DFT results

When Al-doped Ge (Fd-3m, 3.12 at.% substitutional Al, 1.4×10²¹ cm⁻³) (periodic dopant array, charge state q = 0, cell fixed to the undoped r2SCAN lattice, local symmetry -43m) is calculated with DFT-r2SCAN (remark: not checked against measurements), the mean radius R1 of the first coordination shell of Al is 2.457 Å, the displacement Δr of Al relative to the host lattice site is 0.00 Å and the average nearest-neighbor distance of the replaced atom in the undoped crystal is 2.458 Å.
When GaAs (F-43m) with a substitutional aluminum concentration of 1.4×10²¹ cm⁻³ (6.25% of the gallium sublattice) (periodic dopant array, charge state q = 0, cell fixed to the undoped r2SCAN lattice, local symmetry -43m) is calculated with DFT-r2SCAN (remark: not checked against measurements), the mean radius R1 of the first coordination shell of Al is 2.452 Å, the displacement Δr of Al relative to the host lattice site is 0.00 Å and the average nearest-neighbor distance of the replaced atom in the undoped crystal is 2.454 Å.